Computed values

At the PBEsol level, tetragonal Ni4Cu (I4/m) shows a near-Fermi-level density of states (DOS, window half-width ≈ 0.2 eV) of 1.419 states/eV per atom, a near-E_F spin polarization of -72.60 % and a maximum local spin moment of 0.548 μB. According to HSE06, the (11-20) surface of Ta2NbWC4 (R3m) (6.2 Å film) has a near-Fermi-level density of states (DOS, window half-width ≈ 0.2 eV) of 0.265 states/eV per atom. According to HSE06, Pd6SnSb2 (P-62m) has a near-Fermi-level density of states (DOS, window half-width ≈ 0.2 eV) of 0.295 states/eV per atom. According to LDA, a (100) slab of tetragonal Mo2CoNi (I4/mmm) (3.7 Å thick film) (remark: doubtful) has a near-Fermi-level density of states (DOS, window half-width ≈ 0.2 eV) of 1.099 states/eV per atom.